Within mTASK, the (010) surface of CaAs2 in Pnma (9.4 Å film) is found to have an EA of 2.12 eV. A film with its surfaces parallel to the (10-10) planes of Rb2NaRhBr6 (approximately 13 Å thick, indexed in the ordered unit cell, with K on the outermost Rb sites) was studied in MGGAC, where its EA equals 3.72 eV. The (110) surface of SiN2 in Pa-3 (6.3 Å film) was studied in BEEF-vdW, where its EA equals 5.19 eV. the NiSeO3(100) surface in Pnma, no. 62 (t_film = 8.8 Å) was studied in HISS (remark: not the ground state), where its EA equals 3.83 eV. Within HSE06 hybrid DFT, the Rb2LiCrBr6(10-10) surface in P-3m1, no. 164 (t_film = 18.9 Å) is found to have an EA of 3.40 eV. The (11-20) surface of RbLiPdF6 in P312 (10.5 Å film) was studied in HSE06 hybrid DFT, where its EA equals 7.01 eV. Within r2SCAN meta-GGA, the Ca3TaN3(001) surface in Cmcm, no. 63 (t_film = 10.2 Å) is found to have an EA of 2.47 eV. the ordered Mg0.2Zn0.8S0.8Te0.2(11-20) surface in R3m, no. 160 (t_film = 7.9 Å) was studied in PBEsol+D3(BJ), where its EA equals 3.16 eV. the BeCu2Br4(100) surface in I-42m, no. 121 (t_film = 11.2 Å) was studied in sX-LDA, where its EA equals 3.40 eV. the TiSiC2(11-20) surface in P3m1, no. 156 (t_film = 9.7 Å) was studied in r2SCAN meta-GGA, where its EA equals 3.16 eV. Within DFT (PBEsol), the CuHgO2(010) surface in C2/m, no. 12 (t_film = 9.0 Å) is found to have an EA of 4.68 eV. Within HSE06 hybrid DFT, the (11-20) surface of BaSrBiAt in R3m (7.5 Å film) is found to have an EA of 2.71 eV. Within HSE06 hybrid DFT, the (11-20) surface of CrCdO6I in P312 (10.2 Å film) (remark: not the ground state) is found to have an EA of 4.61 eV. the ordered Mg0.4Cd0.6S0.2Se0.8(11-20) surface in R3m, no. 160 (t_film = 6.3 Å) was studied in HISS, where its EA equals 3.46 eV. The (010) surface of GaAlAsSb in Pmc21 (7.2 Å film) was studied in WC, where its EA equals 4.06 eV. Within SOGGA, the InSnI3(110) surface in C2/m, no. 12 (t_film = 12.9 Å) is found to have an EA of 3.68 eV. the Pb4SnSSe4(100) surface in I4/m, no. 87 (t_film = 19.1 Å) was studied in DFT (PBEsol), where its EA equals 3.96 eV. A neutral Br vacancy in a sheet of CdMn2Br6 (36-atom cell) was studied in HSE06 hybrid DFT, where its EA equals 3.14 eV. Within r2SCAN+D3(BJ)-ATM, the ordered In0.75Ga0.25P(100) surface in I-42m, no. 121 (t_film = 14.4 Å) is found to have an EA of 4.09 eV. the Mg2HgS3(010) surface in Fdd2, no. 43 (t_film = 6.1 Å) was studied in DFT (PBEsol), where its EA equals 3.83 eV. Within HSE06 hybrid DFT, the (110) surface of Ge2STe in P21/m (9.9 Å film) is found to have an EA of 4.15 eV. the ordered Cs0.5Rb0.5CdP(11-20) surface in P-3m1, no. 164 (t_film = 4.4 Å) was studied in HISS, where its EA equals 0.91 eV. the ordered AlAs0.6Sb0.4(11-20) surface in R3m, no. 160 (t_film = 8.3 Å) was studied in DFT (PBEsol), where its EA equals 4.31 eV. Within HSE12s, a 2D slab of WMo2S5Te in Cm, no. 8 (number of layers: 3) (remark: doubtful) is found to have an EA of 3.66 eV.